Calculated properties

Within HISS, KNaPb2Br6 [R3] is found to have a computed largest energy gap near the Fermi level of 3.734 eV and a computed energy gap between occupied and unoccupied states of 3.734 eV.
BaNiO2 [Cmcm] was studied in r²SCAN+rVV10, where its E_form equals -2.11 eV/atom.
RbTmO2 [R-3m] was studied in r²SCAN, where its largest atomic spin magnetic moment equals 1.927 μB.
Within HSE06, the monoclinic Pt₄Rh₃Ru₂(100) surface [C2/m, monoclinic] (16.4 Å film) is found to have an E_vac − EF of 5.01 eV.
Within r²SCAN, trigonal ordered Sn₀.₀₆₂₅Ge₀.₈₇₅Si₀.₀₆₂₅ [P3m1, trigonal] is found to have an E_form of 0.04 eV/atom.
A two-dimensional (2D) nanosheet of monoclinic Ga₄In₂Te₃S₃ [Cm, monoclinic] (1 layer) was studied in MACE-MPA-0+D3(BJ) (machine-learned potential), where its cleaving energy equals 0.31 J/m2.
Within SevenNet-0 (machine-learned potential), the (001) surface of HfCoSi [Pnma] (14.0 Å film) is found to have a surface formation energy of 2.28 J/m2.
orthorhombic VIn₂O₅ [Cmcm, orthorhombic] was studied in r²SCAN+D3(BJ)-ATM, where its magnetic moment equals 0.12 μB per atom.
A substitutional C impurity at the B site (C_{B}) in tetragonal Ir₄YB₄ [P4₂/n, tetragonal] (1 in 16) was studied in PBEsol, where its substitution energy equals 2.20 eV.
The (010) surface of BaI2O6 [C2/c] (7.9 Å film) was studied in vdW-DF-cx, where its CBM depth below vacuum equals 2.88 eV.
Within r²SCAN+D3(BJ)-ATM, a substitutional Te impurity at the Se site (Te_{Se}) in monoclinic copper selenate [C2/c, monoclinic] (1 in 6) is found to have a cell spin magnetic moment of 6 μB and a largest atomic spin magnetic moment of 0.697 μB.
Within PBEsol, Na4TlI5 [Immm] is found to have an incompressibility of 17 GPa.